When one impact of a neutral 5 eV F atom on bare TiN(100) (incident along the normal, on a line that passes 1.08 Å from N at the top and 1.12 Å from Ti 0.2 Å below the top, slab at 0 K) is calculated with r²SCAN molecular dynamics (remark: not checked against measurements; one trajectory, not a mean), the relaxed depth d of the F that remains, measured down from the host's highest atom is -2.0 Å and the count of broken slab bonds among the remaining atoms after relaxation is 0.00.